Calculated properties

CaTa4O11 (P6322), (10-10) surface plane, outermost layer 2 O, subsurface 2 O and 2 Ta, from the bulk band edges; r2SCAN; electron affinity 3.1 eV
AgZn3InS5 (P1), v_In, Wyckoff position 1a (0.5, 0.74, 0.2); r2SCAN with HSE06 band edges (remark: further charges may be stable); unpaired electrons (charge +2) 1; unpaired electrons (charge +1) 0.00; unpaired electrons (charge -1) 0.00; unpaired electrons (charge -2) 1; unpaired electrons (charge -3) 0.00